Calculated properties

Q: What does HSE06+D3(BJ) give for Sr3Bi2Se4Te2 in R-3m?
A: The elastic stiffness constant C13 is 31.99 GPa, the elastic stiffness constant C33 is 64.63 GPa, the elastic stiffness constant C44 is 39.64 GPa and the Hill-averaged Poisson ratio is 0.241.

Task: estimate the r2SCAN result for MgBaAsH in P4/nmm, no. 129.
Answer: lowest zone-center optical phonon frequency (negative if imaginary) 69.70 cm⁻¹

Q: What does GAM give for Ca3SbBrCl2 in P4/mmm?
A: The enthalpy of formation is -1.58 eV per atom.

Task: estimate the PBEsol result for Zn2Ni2Ge in P-3m1, no. 164.
Answer: cell volume per atom 13.3 Å^3/atom

Q: What does PET-MAD-S 1.6+D3(BJ) (machine-learned potential) give for NaICl6 in R-3?
A: The cell volume per atom is 27.1 Å^3/atom.

Task: estimate the r2SCAN result for Sc2MnS2Se2 in P1, no. 1 (remark: doubtful).
Answer: hole effective mass (harmonic mean over directions) 1.912 m0

Task: estimate the PBEsol result for Sn2In in Pnnm, no. 58 (using the AuSn2 cell parameters) (remark: doubtful).
Answer: electronic DOS in a window of about ±0.2 eV centered on the Fermi energy 0.581 states/eV per atom

In the lab, CoSi2 (Fm-3m) shows a formation enthalpy of -24.6 kcal/mol, or -0.356 eV/atom (298 K).
Q: What does SevenNet-0 (machine-learned potential) give for CoSi2 (cobalt disilicide) in I4/mcm, no. 140?
A: The enthalpy of formation is -0.37 eV per atom.

Task: estimate the PBEsol result for Sn3HfO8 in Cmmm (remark: without LO-TO splitting).
Answer: highest phonon wavenumber at q = 0 (without LO–TO splitting) 749 cm⁻¹

Q: What does r2SCAN give for GaSb2O4Br in P4/mmm, no. 123?
A: The hole effective mass (harmonic mean over directions) is 0.717 m0 and the median photon energy of the optical transitions is 6.018 eV.

Q: What does HSE06 give for CsISO2 in Cm, no. 8?
A: The alloy formation enthalpy from the R3m parent compounds CsIO3 and CsIS3 is 56.69 meV atom⁻¹.

Q: What does vdW-DF3-opt1 give for LaInF6 in Fm-3m (+2% biaxial strain in the (001) plane)?
A: The lowest zone-center optical phonon frequency (negative if imaginary) is 40.12 cm⁻¹.

Task: estimate the PBEsol result for TlBi2O4F in C2/m, no. 12.
Answer: cell volume per atom 14.5 Å^3/atom

Q: What does PET-OMAD-S (machine-learned potential) give for Ca2AgSi in Fm-3m?
A: The bulk modulus B0 is 47 GPa.

Task: estimate the r2SCAN+D3(BJ) result for Zn5S2Te3 in R3m, no. 160.
Answer: average electron effective mass 0.17 m0

Q: What does HSE06 give for Pt5W in P2/m, no. 10?
A: The computed E_gap is 0.00 eV.